Relaxed structures from a DFT study of CoCp2 adsorbed on Co/Si-terminated CoSi(100) precovered with 3.8 I per nm²

They can include metastable forms and reference structures, such as a clean host or a free molecule. Learned potentials proposed many of the starting structures, and made any amorphous part.

A slab (C10Co65H10I6Si64), relaxed in rev-vdW-DF2 with the first 64 atoms held:
155
Lattice="12.4992 0 0 0 12.4992 0 0 0 30" pbc="T T F"
Co 0 2.219 6
Co 6.25 2.219 6
Co 3.125 5.344 6
Co 9.374 5.344 6
Co 0 8.469 6
Co 6.25 8.469 6
Co 3.125 11.594 6
Co 9.374 11.594 6
Si 0.983 0 6.055
Si 7.232 0 6.055
Si 4.107 3.125 6.055
Si 10.357 3.125 6.055
Si 0.983 6.25 6.055
Si 7.232 6.25 6.055
Si 4.107 9.374 6.055
Si 10.357 9.374 6.055
Si 4.687 0.58 6.874
Si 10.937 0.58 6.874
Co 2.468 1.562 6.929
Co 8.718 1.562 6.929
Si 1.562 3.704 6.874
Si 7.812 3.704 6.874
Co 5.593 4.687 6.929
Co 11.842 4.687 6.929
Si 4.687 6.829 6.874
Si 10.937 6.829 6.874
Co 2.468 7.812 6.929
Co 8.718 7.812 6.929
Si 1.562 9.954 6.874
Si 7.812 9.954 6.874
Co 5.593 10.937 6.929
Co 11.842 10.937 6.929
Co 4.687 2.468 8.21
Co 10.937 2.468 8.21
Co 1.562 5.593 8.21
Co 7.812 5.593 8.21
Co 4.687 8.718 8.21
Co 10.937 8.718 8.21
Co 1.562 11.842 8.21
Co 7.812 11.842 8.21
Si 0.58 1.562 8.264
Si 6.829 1.562 8.264
Si 3.704 4.687 8.264
Si 9.954 4.687 8.264
Si 0.58 7.812 8.264
Si 6.829 7.812 8.264
Si 3.704 10.937 8.264
Si 9.954 10.937 8.264
Co 5.344 0 9.139
Co 11.594 0 9.139
Si 3.125 0.983 9.084
Si 9.374 0.983 9.084
Co 2.219 3.125 9.139
Co 8.469 3.125 9.139
Si 0 4.107 9.084
Si 6.25 4.107 9.084
Co 5.344 6.25 9.139
Co 11.594 6.25 9.139
Si 3.125 7.232 9.084
Si 9.374 7.232 9.084
Co 2.219 9.374 9.139
Co 8.469 9.374 9.139
Si 0 10.357 9.084
Si 6.25 10.357 9.084
Co 0.009 2.216 10.429
Co 6.263 2.22 10.42
Co 3.145 5.343 10.417
Co 9.39 5.343 10.427
Co 0.018 8.471 10.417
Co 6.263 8.464 10.425
Co 3.137 11.592 10.423
Co 9.39 11.585 10.424
Si 0.989 0 10.482
Si 4.112 3.119 10.482
Si 10.365 3.123 10.493
Si 0.992 6.243 10.481
Si 7.24 6.245 10.491
Si 4.116 9.367 10.478
Si 10.361 9.37 10.483
Si 7.229 12.49 10.478
Si 4.702 0.554 11.322
Si 10.952 0.563 11.324
Co 2.479 1.538 11.33
Co 8.725 1.535 11.281
Si 1.578 3.681 11.324
Si 7.818 3.69 11.302
Co 5.613 4.671 11.328
Co 11.869 4.663 11.341
Si 4.696 6.8 11.329
Si 10.957 6.809 11.318
Co 2.478 7.799 11.319
Co 8.741 7.782 11.339
Si 1.58 9.935 11.311
Si 7.823 9.923 11.32
Co 5.605 10.908 11.33
Co 11.84 10.934 11.329
Co 4.714 2.476 12.585
Co 10.977 2.471 12.62
Co 1.619 5.616 12.594
Co 7.873 5.608 12.616
Co 4.719 8.717 12.587
Co 10.983 8.741 12.592
Co 1.589 11.851 12.594
Co 7.829 11.853 12.583
Si 0.576 1.499 12.817
Si 6.82 1.521 12.843
Si 3.705 4.63 12.8
Si 9.977 4.65 12.818
Si 0.584 7.76 12.796
Si 6.822 7.752 12.801
Si 3.699 10.873 12.796
Si 9.929 10.887 12.807
Si 9.409 0.933 13.393
Co 8.453 3.051 13.405
Si 0.105 10.262 13.442
Si 3.224 0.912 13.51
Co 2.204 3.013 13.475
Si 6.358 4.024 13.475
Si 0.125 4.058 13.523
Co 5.351 6.105 13.502
Co 11.593 6.158 13.473
Si 3.219 7.164 13.525
Si 9.499 7.18 13.523
Co 2.224 9.243 13.49
Co 8.444 9.268 13.474
Si 6.342 10.278 13.524
Co 5.315 12.389 13.47
Co 11.554 12.359 13.579
H 0.531 0.058 15.688
C 11.964 0.282 15.711
H 10.981 10.712 15.707
C 10.878 11.795 15.729
I 2.648 2.31 15.941
I 11.929 5.432 15.933
I 4.553 6.443 15.902
I 8.741 8.433 15.93
I 1.571 9.545 15.946
I 5.603 11.503 15.912
C 11.413 1.522 16.208
C 9.697 12.461 16.23
H 11.971 2.447 16.339
H 8.722 11.993 16.369
C 10.019 1.339 16.462
H 9.331 2.104 16.816
Co 11.137 0.115 17.63
H 1.187 11.798 18.447
H 11.666 10.001 18.49
C 11.608 11.03 18.838
C 0.18 11.983 18.817
C 12.172 0.734 19.284
H 0.23 1.666 19.346
C 10.437 11.692 19.316
H 9.448 11.252 19.409
C 10.782 0.559 19.585
H 10.1 1.334 19.925

A slab (C10Co65H10I6Si64), relaxed in rev-vdW-DF2 with the first 64 atoms held:
155
Lattice="12.4992 0 0 0 12.4992 0 0 0 30" pbc="T T F"
Co 0 2.219 6
Co 6.25 2.219 6
Co 3.125 5.344 6
Co 9.374 5.344 6
Co 0 8.469 6
Co 6.25 8.469 6
Co 3.125 11.594 6
Co 9.374 11.594 6
Si 0.983 0 6.055
Si 7.232 0 6.055
Si 4.107 3.125 6.055
Si 10.357 3.125 6.055
Si 0.983 6.25 6.055
Si 7.232 6.25 6.055
Si 4.107 9.374 6.055
Si 10.357 9.374 6.055
Si 4.687 0.58 6.874
Si 10.937 0.58 6.874
Co 2.468 1.562 6.929
Co 8.718 1.562 6.929
Si 1.562 3.704 6.874
Si 7.812 3.704 6.874
Co 5.593 4.687 6.929
Co 11.842 4.687 6.929
Si 4.687 6.829 6.874
Si 10.937 6.829 6.874
Co 2.468 7.812 6.929
Co 8.718 7.812 6.929
Si 1.562 9.954 6.874
Si 7.812 9.954 6.874
Co 5.593 10.937 6.929
Co 11.842 10.937 6.929
Co 4.687 2.468 8.21
Co 10.937 2.468 8.21
Co 1.562 5.593 8.21
Co 7.812 5.593 8.21
Co 4.687 8.718 8.21
Co 10.937 8.718 8.21
Co 1.562 11.842 8.21
Co 7.812 11.842 8.21
Si 0.58 1.562 8.264
Si 6.829 1.562 8.264
Si 3.704 4.687 8.264
Si 9.954 4.687 8.264
Si 0.58 7.812 8.264
Si 6.829 7.812 8.264
Si 3.704 10.937 8.264
Si 9.954 10.937 8.264
Co 5.344 0 9.139
Co 11.594 0 9.139
Si 3.125 0.983 9.084
Si 9.374 0.983 9.084
Co 2.219 3.125 9.139
Co 8.469 3.125 9.139
Si 0 4.107 9.084
Si 6.25 4.107 9.084
Co 5.344 6.25 9.139
Co 11.594 6.25 9.139
Si 3.125 7.232 9.084
Si 9.374 7.232 9.084
Co 2.219 9.374 9.139
Co 8.469 9.374 9.139
Si 0 10.357 9.084
Si 6.25 10.357 9.084
Co 0.018 2.217 10.419
Co 6.267 2.219 10.418
Co 3.145 5.347 10.418
Co 9.388 5.337 10.425
Co 0.016 8.459 10.424
Co 6.262 8.468 10.426
Co 3.135 11.589 10.43
Co 9.39 11.592 10.423
Si 4.115 3.12 10.479
Si 10.364 3.117 10.49
Si 0.987 6.244 10.482
Si 7.243 6.243 10.481
Si 4.115 9.377 10.481
Si 10.353 9.363 10.478
Si 0.989 12.496 10.491
Si 7.239 12.494 10.483
Si 4.702 0.554 11.323
Si 10.944 0.561 11.3
Co 2.487 1.535 11.337
Co 8.737 1.539 11.333
Si 1.581 3.681 11.317
Si 7.828 3.681 11.326
Co 5.607 4.681 11.323
Co 11.866 4.658 11.336
Si 4.708 6.816 11.312
Si 10.949 6.797 11.321
Co 2.466 7.811 11.325
Co 8.732 7.783 11.334
Si 1.577 9.937 11.323
Si 7.831 9.932 11.325
Co 5.607 10.915 11.33
Co 11.852 10.907 11.281
Co 4.729 2.486 12.583
Co 10.988 2.473 12.601
Co 1.608 5.613 12.591
Co 7.853 5.616 12.601
Co 4.714 8.735 12.595
Co 10.958 8.727 12.583
Co 1.602 11.845 12.617
Co 7.844 11.864 12.59
Si 0.595 1.528 12.818
Si 6.82 1.51 12.788
Si 3.711 4.631 12.799
Si 9.942 4.629 12.79
Si 0.556 7.759 12.808
Si 6.82 7.756 12.799
Si 3.7 10.878 12.815
Si 9.945 10.902 12.844
Si 3.228 7.139 13.422
Si 0.036 10.307 13.393
Co 11.58 12.427 13.402
Si 3.244 0.93 13.522
Si 9.489 0.907 13.525
Co 2.219 3.031 13.468
Co 8.447 3.011 13.492
Si 0.122 4.044 13.517
Si 6.35 4.043 13.467
Co 5.338 6.121 13.505
Co 11.569 6.136 13.479
Si 9.476 7.165 13.531
Co 8.445 9.267 13.472
Si 6.358 10.291 13.509
Co 5.327 12.387 13.481
Co 2.182 9.23 13.58
H 1.63 7.568 15.721
C 1.528 8.652 15.743
H 3.679 9.41 15.679
C 2.613 9.637 15.709
I 8.787 2.184 15.918
I 2.54 2.292 15.93
I 11.886 5.321 15.932
I 8.749 8.404 15.917
I 5.757 11.664 15.938
I 4.839 6.363 15.995
C 0.35 9.321 16.247
C 2.066 10.881 16.202
H 2.625 11.807 16.324
H 11.875 8.854 16.395
C 0.675 10.699 16.469
H 12.488 11.468 16.822
Co 1.803 9.484 17.635
H 4.333 8.573 18.405
H 2.241 6.867 18.531
C 3.346 8.809 18.798
C 2.234 7.904 18.861
C 2.904 10.088 19.252
H 3.503 10.995 19.281
C 1.105 8.626 19.353
H 0.1 8.231 19.479
C 1.516 9.98 19.588
H 0.876 10.791 19.928

A slab (C10Co65H10I6Si64), relaxed in rev-vdW-DF2 with the first 64 atoms held:
155
Lattice="12.4992 0 0 0 12.4992 0 0 0 30" pbc="T T F"
Co 0 2.219 6
Co 6.25 2.219 6
Co 3.125 5.344 6
Co 9.374 5.344 6
Co 0 8.469 6
Co 6.25 8.469 6
Co 3.125 11.594 6
Co 9.374 11.594 6
Si 0.983 0 6.055
Si 7.232 0 6.055
Si 4.107 3.125 6.055
Si 10.357 3.125 6.055
Si 0.983 6.25 6.055
Si 7.232 6.25 6.055
Si 4.107 9.374 6.055
Si 10.357 9.374 6.055
Si 4.687 0.58 6.874
Si 10.937 0.58 6.874
Co 2.468 1.562 6.929
Co 8.718 1.562 6.929
Si 1.562 3.704 6.874
Si 7.812 3.704 6.874
Co 5.593 4.687 6.929
Co 11.842 4.687 6.929
Si 4.687 6.829 6.874
Si 10.937 6.829 6.874
Co 2.468 7.812 6.929
Co 8.718 7.812 6.929
Si 1.562 9.954 6.874
Si 7.812 9.954 6.874
Co 5.593 10.937 6.929
Co 11.842 10.937 6.929
Co 4.687 2.468 8.21
Co 10.937 2.468 8.21
Co 1.562 5.593 8.21
Co 7.812 5.593 8.21
Co 4.687 8.718 8.21
Co 10.937 8.718 8.21
Co 1.562 11.842 8.21
Co 7.812 11.842 8.21
Si 0.58 1.562 8.264
Si 6.829 1.562 8.264
Si 3.704 4.687 8.264
Si 9.954 4.687 8.264
Si 0.58 7.812 8.264
Si 6.829 7.812 8.264
Si 3.704 10.937 8.264
Si 9.954 10.937 8.264
Co 5.344 0 9.139
Co 11.594 0 9.139
Si 3.125 0.983 9.084
Si 9.374 0.983 9.084
Co 2.219 3.125 9.139
Co 8.469 3.125 9.139
Si 0 4.107 9.084
Si 6.25 4.107 9.084
Co 5.344 6.25 9.139
Co 11.594 6.25 9.139
Si 3.125 7.232 9.084
Si 9.374 7.232 9.084
Co 2.219 9.374 9.139
Co 8.469 9.374 9.139
Si 0 10.357 9.084
Si 6.25 10.357 9.084
Co 0.011 2.214 10.425
Co 6.267 2.221 10.424
Co 3.14 5.335 10.415
Co 9.389 5.342 10.429
Co 0.017 8.468 10.424
Co 6.263 8.467 10.423
Co 3.141 11.592 10.418
Co 9.39 11.594 10.422
Si 4.11 3.116 10.482
Si 10.366 3.123 10.487
Si 0.985 6.242 10.482
Si 7.24 6.25 10.482
Si 4.114 9.369 10.479
Si 10.363 9.368 10.482
Si 0.99 12.492 10.488
Si 7.236 12.496 10.484
Si 4.705 0.554 11.323
Si 10.961 0.562 11.32
Co 2.485 1.532 11.337
Co 8.725 1.554 11.327
Si 1.577 3.68 11.319
Si 7.825 3.692 11.316
Co 5.6 4.682 11.315
Co 11.867 4.666 11.333
Si 4.689 6.808 11.32
Si 10.959 6.809 11.325
Co 2.477 7.78 11.295
Co 8.734 7.784 11.335
Si 1.573 9.932 11.3
Si 7.826 9.928 11.318
Co 5.61 10.91 11.33
Co 11.858 10.916 11.332
Co 4.719 2.48 12.591
Co 10.976 2.497 12.609
Co 1.609 5.618 12.592
Co 7.856 5.609 12.605
Co 4.718 8.721 12.583
Co 10.971 8.737 12.59
Co 1.608 11.845 12.598
Co 7.841 11.855 12.593
Si 0.569 1.505 12.796
Si 6.822 1.512 12.824
Si 3.695 4.637 12.802
Si 9.959 4.649 12.795
Si 0.576 7.776 12.842
Si 6.822 7.755 12.806
Si 3.712 10.896 12.799
Si 9.942 10.875 12.791
Si 9.471 0.893 13.419
Si 6.321 4.044 13.429
Co 2.209 9.294 13.413
Si 3.233 0.917 13.526
Co 2.197 3.022 13.469
Co 8.456 3.033 13.507
Si 0.114 4.051 13.514
Co 5.331 6.121 13.508
Co 11.58 6.144 13.479
Si 3.193 7.186 13.482
Si 9.489 7.178 13.521
Co 8.448 9.267 13.471
Si 0.108 10.277 13.505
Si 6.35 10.277 13.517
Co 5.326 12.399 13.474
Co 11.568 12.385 13.493
H 9.119 2.9 15.154
C 8.16 3.243 15.665
I 2.532 2.197 15.913
I 11.964 5.402 15.946
I 4.519 6.551 15.906
I 8.723 8.449 15.918
I 5.485 11.35 15.904
I 11.9 11.549 15.937
H 7.024 1.307 15.951
C 7.199 2.339 16.252
H 8.775 5.317 16.3
C 8.117 4.46 16.436
H 11.106 2.175 17.07
C 6.483 3.045 17.264
C 7.057 4.351 17.384
H 9.336 0.242 17.733
Co 8.464 2.906 17.715
C 10.387 2.218 17.887
H 5.662 2.643 17.854
H 6.762 5.118 18.095
C 9.449 1.2 18.238
H 10.684 4.289 18.697
C 10.163 3.337 18.751
C 8.659 1.68 19.335
C 9.105 2.999 19.657
H 7.838 1.147 19.807
H 8.686 3.648 20.42

A slab (C10Co65H10I6Si64), relaxed in rev-vdW-DF2 with the first 64 atoms held:
155
Lattice="12.4992 0 0 0 12.4992 0 0 0 30" pbc="T T F"
Co 0 2.219 6
Co 6.25 2.219 6
Co 3.125 5.344 6
Co 9.374 5.344 6
Co 0 8.469 6
Co 6.25 8.469 6
Co 3.125 11.594 6
Co 9.374 11.594 6
Si 0.983 0 6.055
Si 7.232 0 6.055
Si 4.107 3.125 6.055
Si 10.357 3.125 6.055
Si 0.983 6.25 6.055
Si 7.232 6.25 6.055
Si 4.107 9.374 6.055
Si 10.357 9.374 6.055
Si 4.687 0.58 6.874
Si 10.937 0.58 6.874
Co 2.468 1.562 6.929
Co 8.718 1.562 6.929
Si 1.562 3.704 6.874
Si 7.812 3.704 6.874
Co 5.593 4.687 6.929
Co 11.842 4.687 6.929
Si 4.687 6.829 6.874
Si 10.937 6.829 6.874
Co 2.468 7.812 6.929
Co 8.718 7.812 6.929
Si 1.562 9.954 6.874
Si 7.812 9.954 6.874
Co 5.593 10.937 6.929
Co 11.842 10.937 6.929
Co 4.687 2.468 8.21
Co 10.937 2.468 8.21
Co 1.562 5.593 8.21
Co 7.812 5.593 8.21
Co 4.687 8.718 8.21
Co 10.937 8.718 8.21
Co 1.562 11.842 8.21
Co 7.812 11.842 8.21
Si 0.58 1.562 8.264
Si 6.829 1.562 8.264
Si 3.704 4.687 8.264
Si 9.954 4.687 8.264
Si 0.58 7.812 8.264
Si 6.829 7.812 8.264
Si 3.704 10.937 8.264
Si 9.954 10.937 8.264
Co 5.344 0 9.139
Co 11.594 0 9.139
Si 3.125 0.983 9.084
Si 9.374 0.983 9.084
Co 2.219 3.125 9.139
Co 8.469 3.125 9.139
Si 0 4.107 9.084
Si 6.25 4.107 9.084
Co 5.344 6.25 9.139
Co 11.594 6.25 9.139
Si 3.125 7.232 9.084
Si 9.374 7.232 9.084
Co 2.219 9.374 9.139
Co 8.469 9.374 9.139
Si 0 10.357 9.084
Si 6.25 10.357 9.084
Co 0.015 2.219 10.425
Co 6.267 2.22 10.413
Co 3.14 5.339 10.419
Co 9.395 5.348 10.422
Co 0.017 8.472 10.437
Co 6.266 8.459 10.415
Co 3.138 11.591 10.432
Co 9.388 11.593 10.422
Si 0.99 0 10.487
Si 4.114 3.119 10.486
Si 10.365 3.125 10.481
Si 7.241 6.244 10.478
Si 0.989 6.251 10.484
Si 4.113 9.369 10.48
Si 10.361 9.371 10.477
Si 7.239 12.494 10.482
Si 4.699 0.561 11.299
Si 10.943 0.555 11.326
Co 2.49 1.541 11.34
Co 8.727 1.547 11.316
Si 1.577 3.682 11.319
Si 7.824 3.679 11.322
Co 5.605 4.668 11.324
Co 11.856 4.684 11.333
Si 4.705 6.805 11.309
Si 10.952 6.809 11.331
Co 2.47 7.808 11.331
Co 8.723 7.804 11.326
Si 1.588 9.936 11.331
Si 7.812 9.931 11.325
Co 5.607 10.905 11.293
Co 11.849 10.925 11.321
Co 4.752 2.475 12.602
Co 10.97 2.466 12.589
Co 1.604 5.607 12.598
Co 7.852 5.591 12.588
Co 4.731 8.72 12.588
Co 10.959 8.725 12.596
Co 1.598 11.841 12.609
Co 7.846 11.849 12.598
Si 0.577 1.492 12.814
Si 6.854 1.522 12.817
Si 3.699 4.617 12.794
Si 9.966 4.628 12.816
Si 6.829 7.744 12.81
Si 0.574 7.757 12.836
Si 3.717 10.891 12.834
Si 9.943 10.877 12.805
Si 3.219 7.13 13.445
Si 0.073 10.278 13.432
Co 5.329 12.431 13.406
Si 3.237 0.916 13.504
Si 9.45 0.911 13.51
Co 2.195 3.006 13.493
Co 8.496 2.999 13.483
Si 0.088 4.03 13.466
Si 6.354 4.038 13.527
Co 5.339 6.111 13.488
Co 11.582 6.117 13.542
Si 9.45 7.16 13.47
Co 8.451 9.243 13.516
Si 6.31 10.315 13.484
Co 11.585 12.358 13.512
Co 2.226 9.246 13.587
H 4.026 9.138 15.559
C 3.074 9.652 15.674
H 1.557 7.935 15.804
C 1.763 9.006 15.795
I 10.78 0.266 15.92
I 7.65 3.314 15.879
I 4.67 6.286 15.943
I 7.653 9.615 15.925
I 2.545 2.471 15.977
I 11.609 6.189 16.081
C 2.933 11.001 16.168
H 3.732 11.738 16.232
C 0.865 9.983 16.373
C 1.572 11.214 16.539
H 12.317 9.805 16.615
H 1.158 12.147 16.914
Co 2.4 9.742 17.652
H 4.758 8.41 18.372
H 2.405 7.085 18.541
C 3.833 8.81 18.78
C 2.585 8.107 18.869
C 3.624 10.144 19.243
H 4.367 10.936 19.264
C 1.606 9.008 19.387
H 0.552 8.787 19.536
C 2.244 10.272 19.609
H 1.759 11.179 19.96

A slab (C10Co65H10I6Si64), relaxed in rev-vdW-DF2 with the first 64 atoms held:
155
Lattice="12.4992 0 0 0 12.4992 0 0 0 30" pbc="T T F"
Co 0 2.219 6
Co 6.25 2.219 6
Co 3.125 5.344 6
Co 9.374 5.344 6
Co 0 8.469 6
Co 6.25 8.469 6
Co 3.125 11.594 6
Co 9.374 11.594 6
Si 0.983 0 6.055
Si 7.232 0 6.055
Si 4.107 3.125 6.055
Si 10.357 3.125 6.055
Si 0.983 6.25 6.055
Si 7.232 6.25 6.055
Si 4.107 9.374 6.055
Si 10.357 9.374 6.055
Si 4.687 0.58 6.874
Si 10.937 0.58 6.874
Co 2.468 1.562 6.929
Co 8.718 1.562 6.929
Si 1.562 3.704 6.874
Si 7.812 3.704 6.874
Co 5.593 4.687 6.929
Co 11.842 4.687 6.929
Si 4.687 6.829 6.874
Si 10.937 6.829 6.874
Co 2.468 7.812 6.929
Co 8.718 7.812 6.929
Si 1.562 9.954 6.874
Si 7.812 9.954 6.874
Co 5.593 10.937 6.929
Co 11.842 10.937 6.929
Co 4.687 2.468 8.21
Co 10.937 2.468 8.21
Co 1.562 5.593 8.21
Co 7.812 5.593 8.21
Co 4.687 8.718 8.21
Co 10.937 8.718 8.21
Co 1.562 11.842 8.21
Co 7.812 11.842 8.21
Si 0.58 1.562 8.264
Si 6.829 1.562 8.264
Si 3.704 4.687 8.264
Si 9.954 4.687 8.264
Si 0.58 7.812 8.264
Si 6.829 7.812 8.264
Si 3.704 10.937 8.264
Si 9.954 10.937 8.264
Co 5.344 0 9.139
Co 11.594 0 9.139
Si 3.125 0.983 9.084
Si 9.374 0.983 9.084
Co 2.219 3.125 9.139
Co 8.469 3.125 9.139
Si 0 4.107 9.084
Si 6.25 4.107 9.084
Co 5.344 6.25 9.139
Co 11.594 6.25 9.139
Si 3.125 7.232 9.084
Si 9.374 7.232 9.084
Co 2.219 9.374 9.139
Co 8.469 9.374 9.139
Si 0 10.357 9.084
Si 6.25 10.357 9.084
Co 0.015 2.218 10.415
Co 6.268 2.219 10.424
Co 3.136 5.338 10.422
Co 9.387 5.338 10.416
Co 0.014 8.47 10.429
Co 6.259 8.471 10.433
Co 3.146 11.595 10.421
Co 9.391 11.592 10.424
Si 4.115 3.127 10.472
Si 10.363 3.118 10.483
Si 0.98 6.244 10.479
Si 7.232 6.245 10.486
Si 4.112 9.372 10.492
Si 10.364 9.368 10.488
Si 0.989 12.491 10.486
Si 7.245 12.496 10.49
Si 4.702 0.562 11.322
Si 10.959 0.557 11.321
Co 2.476 1.546 11.317
Co 8.75 1.532 11.337
Si 1.562 3.676 11.321
Si 7.833 3.686 11.312
Co 5.609 4.67 11.334
Co 11.842 4.674 11.322
Si 4.701 6.81 11.33
Si 10.942 6.806 11.327
Co 2.478 7.78 11.298
Co 8.721 7.781 11.301
Si 1.573 9.934 11.303
Si 7.824 9.94 11.302
Co 5.609 10.935 11.338
Co 11.869 10.909 11.335
Co 4.724 2.484 12.572
Co 10.986 2.489 12.596
Co 1.577 5.587 12.584
Co 7.847 5.617 12.601
Co 4.708 8.736 12.618
Co 10.965 8.719 12.596
Co 1.621 11.848 12.601
Co 7.881 11.859 12.616
Si 0.578 1.517 12.796
Si 6.834 1.516 12.782
Si 3.691 4.628 12.792
Si 9.942 4.644 12.801
Si 6.82 7.763 12.847
Si 3.728 10.904 12.828
Si 9.979 10.894 12.817
Si 0.587 7.757 12.857
Si 3.177 7.166 13.432
Co 2.207 9.304 13.406
Co 8.452 9.298 13.411
Si 3.221 0.927 13.471
Si 9.509 0.926 13.535
Co 2.223 2.989 13.493
Co 8.457 3.023 13.457
Si 0.077 4.042 13.529
Si 6.36 4.025 13.498
Co 5.294 6.143 13.499
Co 11.581 6.124 13.503
Si 9.44 7.184 13.493
Si 0.112 10.273 13.527
Si 6.352 10.296 13.457
Co 5.346 12.401 13.528
Co 11.603 12.395 13.467
I 8.825 2.204 15.888
I 1.442 3.338 15.904
I 5.581 5.056 15.916
I 10.749 6.522 15.914
H 3.823 10.215 15.871
I 11.935 11.556 15.916
I 5.052 0.53 15.988
H 7.106 7.956 15.99
H 3.966 7.515 16.05
H 6.981 10.663 16.26
C 3.753 9.626 16.785
C 3.823 8.204 16.88
C 7.083 8.512 16.927
C 7.018 9.932 17.066
Co 5.368 9.055 17.908
C 3.661 10.154 18.112
C 7.039 7.937 18.236
C 3.772 7.845 18.264
H 3.636 11.211 18.363
H 7.033 6.871 18.453
C 6.928 10.239 18.46
H 3.842 6.833 18.656
H 6.824 11.237 18.877
C 3.669 9.053 19.027
C 6.948 9.005 19.186
H 3.641 9.124 20.111
H 6.865 8.895 20.264

A slab (C10Co65H10I6Si64), relaxed in rev-vdW-DF2 with the first 64 atoms held:
155
Lattice="12.4992 0 0 0 12.4992 0 0 0 30" pbc="T T F"
Co 0 2.219 6
Co 6.25 2.219 6
Co 3.125 5.344 6
Co 9.374 5.344 6
Co 0 8.469 6
Co 6.25 8.469 6
Co 3.125 11.594 6
Co 9.374 11.594 6
Si 0.983 0 6.055
Si 7.232 0 6.055
Si 4.108 3.125 6.055
Si 10.357 3.125 6.055
Si 0.983 6.25 6.055
Si 7.232 6.25 6.055
Si 4.108 9.374 6.055
Si 10.357 9.374 6.055
Si 4.687 0.58 6.874
Si 10.937 0.58 6.874
Co 2.468 1.562 6.929
Co 8.718 1.562 6.929
Si 1.562 3.704 6.874
Si 7.812 3.704 6.874
Co 5.593 4.687 6.929
Co 11.842 4.687 6.929
Si 4.687 6.829 6.874
Si 10.937 6.829 6.874
Co 2.468 7.812 6.929
Co 8.718 7.812 6.929
Si 1.562 9.954 6.874
Si 7.812 9.954 6.874
Co 5.593 10.937 6.929
Co 11.842 10.937 6.929
Co 4.687 2.468 8.21
Co 10.937 2.468 8.21
Co 1.562 5.593 8.21
Co 7.812 5.593 8.21
Co 4.687 8.718 8.21
Co 10.937 8.718 8.21
Co 1.562 11.842 8.21
Co 7.812 11.842 8.21
Si 0.58 1.562 8.264
Si 6.829 1.562 8.264
Si 3.704 4.687 8.264
Si 9.954 4.687 8.264
Si 0.58 7.812 8.264
Si 6.829 7.812 8.264
Si 3.704 10.937 8.264
Si 9.954 10.937 8.264
Co 5.344 0 9.138
Co 11.594 0 9.138
Si 3.125 0.983 9.084
Si 9.374 0.983 9.084
Co 2.219 3.125 9.138
Co 8.469 3.125 9.138
Si 0 4.108 9.084
Si 6.25 4.108 9.084
Co 5.344 6.25 9.138
Co 11.594 6.25 9.138
Si 3.125 7.232 9.084
Si 9.374 7.232 9.084
Co 2.219 9.374 9.138
Co 8.469 9.374 9.138
Si 0 10.357 9.084
Si 6.25 10.357 9.084
Co 0.012 2.221 10.425
Co 6.269 2.216 10.424
Co 3.143 5.349 10.419
Co 9.392 5.344 10.418
Co 0.018 8.464 10.416
Co 6.258 8.463 10.431
Co 3.138 11.593 10.425
Co 9.386 11.584 10.419
Si 4.114 3.118 10.479
Si 10.364 3.122 10.496
Si 0.99 6.249 10.481
Si 7.238 6.245 10.489
Si 4.113 9.368 10.489
Si 10.357 9.367 10.481
Si 0.99 12.498 10.479
Si 7.231 12.488 10.483
Si 4.706 0.553 11.327
Si 10.939 0.569 11.297
Co 2.484 1.541 11.329
Co 8.739 1.523 11.299
Si 1.581 3.686 11.319
Si 7.831 3.682 11.293
Co 5.61 4.661 11.328
Co 11.862 4.663 11.335
Si 4.702 6.808 11.336
Si 10.954 6.809 11.317
Co 2.481 7.809 11.335
Co 8.737 7.786 11.337
Si 1.566 9.937 11.324
Si 7.826 9.926 11.323
Co 5.602 10.907 11.335
Co 11.844 10.914 11.29
Co 4.719 2.483 12.582
Co 10.993 2.492 12.625
Co 1.601 5.617 12.585
Co 7.861 5.596 12.595
Co 4.721 8.745 12.623
Co 10.979 8.748 12.587
Co 1.589 11.855 12.585
Co 7.84 11.851 12.586
Si 0.598 1.528 12.811
Si 6.826 1.516 12.834
Si 3.695 4.643 12.787
Si 9.967 4.66 12.812
Si 6.818 7.75 12.798
Si 0.577 7.773 12.799
Si 3.691 10.887 12.813
Si 9.945 10.897 12.839
Si 9.464 0.922 13.448
Co 8.465 3.041 13.391
Co 11.569 12.436 13.401
Si 3.232 0.916 13.522
Co 2.213 3.033 13.471
Si 6.372 4.003 13.477
Si 0.126 4.062 13.528
Co 5.324 6.131 13.489
Co 11.589 6.167 13.466
Si 3.217 7.173 13.483
Si 9.494 7.174 13.516
Co 2.194 9.261 13.519
Co 8.442 9.264 13.484
Si 0.043 10.329 13.466
Si 6.353 10.296 13.517
Co 5.328 12.387 13.477
I 2.434 2.116 15.902
I 5.739 5.094 15.896
I 11.905 5.308 15.916
I 8.767 8.468 15.944
I 1.173 9.76 15.865
I 5.69 11.669 15.955
H 4.561 8.115 16.339
H 3.12 5.974 17.168
C 3.877 8.09 17.187
C 3.117 6.961 17.627
H 4.058 10.166 18.008
H 6.948 7.03 18.072
C 3.611 9.177 18.079
C 2.395 7.345 18.798
C 6.38 7.085 19
Co 4.403 7.597 19.099
C 2.7 8.714 19.079
H 5.515 5.022 19.182
H 1.742 6.698 19.379
C 5.618 6.025 19.587
H 6.618 9.236 19.588
C 6.2 8.255 19.802
H 2.322 9.296 19.916
C 4.965 6.541 20.751
C 5.325 7.921 20.885
H 4.288 5.992 21.399
H 4.967 8.603 21.651
